Simulation summary

Compound & Space group & System & Theory & Remark & Result \\
\hline
GaP & - & Cr dopant on a Ga site, charge -2, spin 5/2, about Td symmetry, nucleus: P with 3 Ga at 2.31 Å and 1 Cr at 2.40 Å, 2.4 Å from the atom with the most spin, mean of 4 alike & DD-PBE0 on HSE06 geometries & the isotropic part lacks core polarization & ³¹P isotropic hyperfine interaction a$_{iso}$ -34.4 MHz; axial hyperfine parameter b of phosphorus-31 (with A∥ = a + 2b) -0.72 MHz \\
alpha-quartz SiO2 & P3221 & Ir on Si's site, charge -2, spin 1/2, about C1 symmetry, nucleus: O with 1 Si at 1.58 Å and 1 Ir at 2.03 Å, 2.03 Å from the atom with the most spin & DFT-HSE06 & - & smallest-magnitude principal value of the ¹⁷O hyperfine tensor 2.00 MHz; oxygen-17 hyperfine interaction tensor eigenvalue with the middle absolute value 2.89 MHz; largest-magnitude principal value of the ¹⁷O hyperfine tensor -8.76 MHz; core-polarization contribution to the ¹⁷O isotropic hyperfine coupling constant 2.46 MHz \\
the gas-phase protolysis ScCp2Cl + HCOOH → Sc(HCOO)Cp2 + HCl & - & - & ωB97M-V//ωB97X-D3(BJ) & - & Eckart transmission coefficient for the highest-energy transition state at 100 °C 1; Eckart transmission coefficient for the highest-energy transition state at 200 °C 1; Eckart transmission coefficient for the highest-energy transition state at 300 °C 1; Eckart transmission coefficient for the highest-energy transition state at 400 °C 1 \\
the reaction Mo((CH3)3CN)2(N(CH3)2)2* → Mo((CH3)3CN)2(N(CH3)2)* + N(CH3)2* on Mo(321) precovered with 9.0 NH per nm² & - & 1.67 nm² cell & harmonic transition-state theory on rev-vdW-DF2 & this method missed its lab check on clean surfaces' barriers; the layer rearranges into a higher form than its reference, and a lower one may exist; it may split as it lands; the search may have missed a lower arrangement of the layer; may be too fast, as any rise to the separated fragments isn't counted & log10 of the rate constant of the forward reaction in s⁻¹ at 200 °C 9.8; log10 of the rate constant of the forward reaction in s⁻¹ at 300 °C 10.4; log10 of the rate constant of the forward reaction in s⁻¹ at 400 °C 10.8 \\
SrTiO$_3$/SrZrO$_3$ superlattice (perovskite structure, (001) orientation) & - & (1,3) stacking, σ = 0, Pc, pseudocubic setting, a ≤ b, single domain, 0 K, clamped (fixed-strain) response & DFT (LDA) & not checked against measurements; the cell is polar, so this may be a frozen ferroelectric's response; omits the quantum motion that keeps real SrTiO3 non-polar & smallest principal component of the static permittivity tensor 33.5; intermediate principal static dielectric constant 33.8; largest eigenvalue of the static dielectric tensor 51.0 \\
HfC & Fm-3m, cubic & Sc dopant on a Hf site, Δμ$_i$ ≤ 0 and vacancy E$_f$ ≥ 0 as the only bounds on the rich limits, no limits from other compounds & DFT-r2SCAN & not checked against measurements & solution energy of Sc under Hf-rich conditions, relative to bulk Sc 0.21 eV; solution energy of Sc under C-rich conditions, relative to bulk Sc -1.24 eV \\
amorphous InGaZnO4 (cooled at 3 K/ps) & - & O atom (neighbours Zn at 1.97 Å (which has 3 O), In at 2.16 Å (6 O), In at 2.22 Å (6 O), In at 2.34 Å (4 O); 2.93 Å from the defect) at an O vacancy with one H 4.1 Å away (charge 0; as H on metal; the missing O was bonded to 1 In, 1 Ga and 1 Zn; the metals nearest to the vacant site are In at 2.2 Å, Zn at 2.3 Å, In at 2.5 Å, Zn at 2.5 Å and Zn at 3.2 Å) & LAK on r2SCAN geometries & a learned potential made the glass; the structure isn't a minimum in HSE06; it may ionize in a larger cell; this form is never the stable one in HSE06 & s-channel spin population in the atom's projector augmented-wave sphere 0.008 electrons; p contribution to the atom's net spin in its projector augmented-wave (PAW) sphere 0.035 electrons \\
β-ZrF$_4$(100) bearing one additional ZrF$_4$ unit & - & reaction ZrH* + 3 F* → ZrHF3(g) at the added Zr atom (originally bonded to 6 F), surface area of 1.54 nm² per cell & HSE06-D3(BJ)//r2SCAN+rVV10 & not checked against measurements & etch product desorption energy 1.67 eV \\
hydroxylated monoclinic ZrO$_2$(001) surface (7.5 bridging OH/nm²) & - & C atom (in C6H18N3Zr; bonded to 3 H and N; one of 6 alike) of the adsorbed product of the step O-H* + Zr(NMe2)4 → O-Zr(NMe2)3* + HNMe2, θ = 0.93 nm⁻² & HSE06 ΔSCF on r2SCAN+rVV10 geometries & not checked against measurements; the product may have lower forms & carbon 1s core-level binding-energy shift relative to gas-phase TDMAZ C bonded to 3 H and N, averaged over 8 atoms -0.44 eV \\
bare anatase-phase TiO$_2$ (101) substrate & - & F atom (in ClF2; bonded to Cl; F-Cl 1.64 Å) of reacted ClF3 (split into ClF2 (on O) and F (on Ti)), θ = 0.86 nm⁻² & r2SCAN+rVV10 & other products may be lower & height relative to the topmost heavy atom of the surface before adsorption 1.6 angstrom \\
reaction Hf(MeCp)2* + H* → Hf(MeCp)* + MeCpH* on Hf/N-terminated HfN(100) & - & MeCpH: 1-methylcyclopentadiene & RPBE//rev-vdW-DF2 & this method puts whole depositions too far uphill & reaction energy at infinite separation of the adsorbed species 0.56 eV \\
amorphous indium gallium zinc oxide with an atomic ratio of In:Ga:Zn = 1:1:2 & - & In atom (bonded to 5 O; 2.82 Å from the defect) at two interstitial H from a split H2 (charge 0; as one H on metal and a hydroxyl; the metals nearest to either H are Zn at 1.6 Å, Zn at 2.5 Å, In at 2.6 Å, In at 2.6 Å and In at 2.8 Å) & HSE06 on r2SCAN geometries & such values missed their lab check, which had only other elements; a learned potential made the glass & ¹¹⁵In quadrupolar coupling constant C_Q -151 MHz \\
Si & - & pair made of interstitial vanadium and a substitutional Au dopant, charge +1, spin 1/2, about C2v symmetry, nucleus: Si with 4 Si at 2.34 to 2.36 Å, 4.81 Å from the atom with the most spin, mean of 2 alike & DD-PBE0 on HSE06 geometries & the ground state is unsure; may be spin-contaminated; the isotropic part lacks core polarization & isotropic part of the ²⁹Si hyperfine tensor -24.6 MHz; axial component b of the ²⁹Si hyperfine tensor (A∥ = a + 2b) -2.06 MHz \\
amorphous In-Ga-Zn oxide (In:Ga:Zn = 4:1:1) & - & In atom (bonded to 5 O; 3.63 Å from the defect) at an O vacancy with one H 4.1 Å away (charge -1; as H on metal; the missing O was bonded to 3 In and 1 Ga; the metals nearest to the vacant site are In at 1.6 Å, In at 1.7 Å, In at 2.5 Å, In at 3.3 Å and In at 3.4 Å) & HSE06 on r2SCAN geometries & such values missed their lab check, which had only other elements; a learned potential made the glass; it may ionize in a larger cell; metals trap two of the electrons, and in HSE06 such forms are almost never as stable as charge +1 & ¹¹⁵In quadrupolar coupling constant C_Q -191 MHz \\
zinc blende ZnS & - & interstitial Fe & DD-RSH-CAM & a lower state may be missing; a charge may not be stable; a further charge may be stable; this method missed its lab check & max. stable charge state q 3 e \\
α-Al$_2$O$_3$ & - & pair made of a F dopant on an O site and a Cl dopant on an O site, charge +1, spin 1/2, about C1 symmetry, nucleus: F with 2 Al at 1.77 to 1.81 Å, part of the defect, 2.51 Å from the atom with the most spin & PBEsol on HSE06 geometries & this charge is never the stable one; in a test radical the isotropic part was over 25% off the all-electron value & ¹⁹F isotropic hyperfine interaction A$_{iso}$ 1485 MHz; anisotropic ¹⁹F hyperfine constant b (A∥ = a + 2b) 102 MHz \\
ordered Ga$_{0.125}$Al$_{0.875}$N & Cm, monoclinic & Gd dopant on a Ga site, ordered alloy & DD-RSH-CAM & - & max. stable charge state q 1 e; lowest stable charge state q 0.00 e \\
β-Si$_3$N$_4$(0001) terminated with 6.0 NH$_2$ and 6.0 NH groups per nm² & - & reaction N-H* + Si2H6 → N-SiH2(SiH3)* + H2 (first ligand exchange), in-plane supercell area of 1.50 nm² & transition-state theory on HSE06-D3(BJ)//r2SCAN+rVV10 with a CCSD(T) cluster correction & r2SCAN+rVV10 missed its lab check on barriers & lg(k/s⁻¹) for passage over the barrier from the adsorbed state at 300 °C -1.1; lg(k/s⁻¹) for passage over the barrier from the adsorbed state at 400 °C 0.8 \\
Ru at the Σ9 (111)/(-1-15)[1-10] asymmetric tilt grain boundary in fcc Cu & - & substitutional at Cu site, 1.0 solute atoms/nm² & r2SCAN + Landauer transport & this method missed its lab check on pure metals' clean boundaries; a lower structure may exist; may not be converged & solute-induced increase in specific grain boundary resistance 0.135 fΩ m²; RA 0.277 fΩ m²; mean reflection coefficient for electrons arriving from the (111) grain 23.3 %; mean reflection coefficient for electrons arriving from the (-1-15) grain 24.2 %; G/A (Landauer) 0.8561 ×10¹⁵ S/m² \\
pyridine adsorbed on fluorinated bixbyite Y2O3(111), with 9.3 F per nm² & - & coverage 0.52 per nm², intact & RPBE-D3//r2SCAN+rVV10 & not checked against measurements; one of several forms of this termination & binding energy to the surface (negative if bound) -0.93 eV \\
Nb & Im-3m & Cr migration by the vacancy mechanism, path: the lowest for long-range travel, on Nb's site, paired with a vacancy of Nb & DFT-PBEsol & an unconfirmed saddle; this method missed its lab check & lowest principal component of the activation elastic dipole tensor, transition state minus the orientation average of the ground state (positive if the crystal expands) -0.7 eV; intermediate principal value of the saddle-point elastic dipole tensor relative to the orientation-averaged ground state (positive = expansive) 5.3 eV; highest principal value of the activation elastic dipole tensor (saddle point minus orientation-averaged ground state, positive for expansion) 5.3 eV \\
non-crystalline In$_2$O$_3$ & - & 11 O atoms (those within 4 Å of the defect) at an O vacancy (charge +2; the missing O was bonded to 3 In; nearest metals In at 2.2 Å, In at 2.3 Å, In at 2.4 Å, In at 3.1 Å and In at 3.2 Å) & DFT-r2SCAN & not checked against measurements; a learned potential made the glass; without the cell's charged background, about 0.2 eV higher per unit of positive charge & mean initial-state ΔE$_B$(O 1s) relative to the same atoms with no defect 0.20 eV \\
rutile GeO2 & P42/mnm & interstitial Pd, in the lowest form on its migration path & DFT-r2SCAN & not checked against measurements & relaxation volume ΔV$_{rel}$ of the +2 charge state, Fermi energy at the valence band edge 21.9 Å³; trace of the relaxation volume tensor for q = +2, E$_F$ at the CBM 38.4 Å³ \\
ScN & Fm-3m, cubic & stretched along [110], otherwise unconstrained & DFT-r2SCAN & past the first instability in r2SCAN & true tensile stress σ at ε = 22.5% 45.9 GPa; true tensile stress σ at ε = 25% 46.8 GPa; true tensile stress σ at ε = 27.5% 47.4 GPa; true tensile stress σ at ε = 30% 47.5 GPa; true tensile stress σ at ε = 32.5% 47.2 GPa; true tensile stress σ at ε = 35% 46.6 GPa \\